Calculated properties

Q: What does PBEsol give for RbNaMgF₄ (P4/mmm, #123)?
A: The ΔE_f is -2.9 eV per atom.